Y7ScO12 in Pm, no. 6 by LDA => conduction-band effective mass 0.72 m_0
Na2ZnSnSSe3 in Cm by HSE06 => conduction-band effective mass 0.21 m_0
ZrS3 in P21/m by rev-vdW-DF2 => conduction-band effective mass 0.78 m_0
Zn3HgV4O14 in C2 by r2SCAN => conduction-band effective mass 1.87 m_0
MgAg2SiTe3S in Cm, no. 8 by HSE06 => conduction-band effective mass 0.18 m_0
Y3Sc2InN6 in Cmmm, no. 65 by vdW-DF-cx => conduction-band effective mass 0.25 m_0
HfGeO4 in I41/amd, no. 141 by TASK => conduction-band effective mass 0.54 m_0
FrYO2 in P63/mmc, no. 194 by PBEsol => conduction-band effective mass 0.40 m_0
Ba3SrPo4 in Pm-3m, no. 221 by r2SCAN => conduction-band effective mass 0.36 m_0
Ga2NP in P1, no. 1 by LMBJ => conduction-band effective mass 0.21 m_0
Al2Te2BrI in P1, no. 1 by rev-vdW-DF2 => conduction-band effective mass 0.38 m_0
Ge2SnF8 in C2/m, no. 12, nanosheet, layer count 2 by HSE06 => conduction-band effective mass 0.95 m_0
ZrTeS4 in C2/m, no. 12 by r²SCAN+D3(BJ) (remark: doubtful) => conduction-band effective mass 0.27 m_0
In6TeS2Se3 in Cm, no. 8, nanosheet, 1 ML by HSE06+D3(BJ) => conduction-band effective mass 0.21 m_0
Sn4SeSTe2 in Pm, no. 6 by r2SCAN => conduction-band effective mass 0.31 m_0
Li8Ba2Bi3Sb in Pm by PBEsol (remark: doubtful) => conduction-band effective mass 0.37 m_0
Zn2SiGeP3Sb in P1, no. 1 by AM05 => conduction-band effective mass 0.18 m_0
Lu2CCl2 in R-3m, sheet, 1 layer by TM => conduction-band effective mass 0.31 m_0
Y4Cd2MgZnAs4O4 in I-42m, no. 121 by r2SCAN => conduction-band effective mass 1.05 m_0
InGa2Te2Se in Cm, no. 8, nanosheet, layer count 2 by rev-vdW-DF2 => conduction-band effective mass 0.23 m_0
WSSe in Pnma, sheet, 3 layers by r2SCAN (remark: doubtful) => conduction-band effective mass 0.58 m_0
RbCdSbBr5Cl in P1, no. 1 by PBEsol (remark: doubtful) => conduction-band effective mass 1.06 m_0
Ca2AlGaO5 in P1, no. 1 by r2SCAN => conduction-band effective mass 0.40 m_0
Fr2PtH2 in I4/mmm by r²SCAN+SOC => conduction-band effective mass 0.35 m_0
TlInF3 in C2/m, no. 12 by r2SCAN => conduction-band effective mass 0.49 m_0
SrY2O4 in Cmcm, no. 63 by TASK => conduction-band effective mass 0.73 m_0
Mg2CdZn2Te5 in I-4m2 by r²SCAN+D3(BJ)-ATM+SOC => conduction-band effective mass 0.15 m_0
Se3S5 in P1, no. 1 by r²SCAN+D3(BJ) => conduction-band effective mass 0.67 m_0
NbVO5 in P21/m by N12 => conduction-band effective mass 2.31 m_0
SrSnS2 in Pmn21, no. 31 by HSE06 => conduction-band effective mass 0.21 m_0
Ca2MgO3 in P-3m1, no. 164 by TASK => conduction-band effective mass 0.73 m_0
GeAs2Te4 in R-3m, no. 166, nanosheet, layer count 2 by r2SCAN => conduction-band effective mass 0.05 m_0